MnTeSe (space group No. 156) by HSE06 → calculated band gap E<sub>g</sub> 0.00 eV
BaMoO<sub>3</sub>(SeO<sub>3</sub>) (space group No. 14) by HSE06 → calculated band gap E<sub>g</sub> 4.42 eV
RbBaNpO<sub>4</sub> (space group No. 107) by r2SCAN+U → calculated band gap E<sub>g</sub> 1.98 eV
Na2Fe(CO3)(PO4) (space group P21/m) by HSE06 → calculated band gap E<sub>g</sub> 3.57 eV
Cs<sub>2</sub>TiF<sub>7</sub> (space group No. 15) by HSE06 → calculated band gap E<sub>g</sub> 2.01 eV
Fe-langasite Sr<sub>3</sub>Fe<sub>3</sub>SbSi<sub>2</sub>O<sub>14</sub> by HSE06 → calculated band gap E<sub>g</sub> 4.05 eV
Sr<sub>3</sub>Cu<sub>2</sub>Zn<sub>2</sub>Bi<sub>4</sub> (space group No. 164) by HSE06 → calculated band gap E<sub>g</sub> 0.00 eV
Sr<sub>8</sub>P<sub>5</sub>Se (space group No. 82) by r2SCAN+rVV10 → calculated band gap E<sub>g</sub> 0.00 eV
NiRuIr<sub>2</sub> (space group No. 123) by HSE06 → calculated band gap E<sub>g</sub> 0.00 eV
C<sub>14</sub>H<sub>16</sub>N<sub>2</sub>O<sub>5</sub>S (space group No. 2) by HSE06 → calculated band gap E<sub>g</sub> 3.94 eV
Ba<sub>3</sub>Ca<sub>3</sub>As<sub>4</sub>P<sub>2</sub> (space group No. 189) by HSE06 → calculated band gap E<sub>g</sub> 0.92 eV
MgSe<sub>2</sub> (space group No. 58) by HSE06 → calculated band gap E<sub>g</sub> 2.01 eV